{"formula": "H-capped Ge(100)-(2×1) dimer surface, one H per dimer atom, after Br substitution of 0.8 H per square nanometre", "case": "removal of one surface atom as GeBr(g), 1.28 nm² supercell", "xc": "rev-vdW-DF2//r2SCAN+rVV10", "remark": "not checked against measurements; an upper bound", "removal energy (at the easiest site found, with any ligands taken from the surface) [eV]": 4.47}
{"formula": "gaseous OsCp2", "case": "name: bis(cyclopentadienyl)osmium", "xc": "CCSD(T)//ωB97X-D3(BJ)", "remark": "not checked against measurements", "adiabatic ionization energy [eV]": 7.07}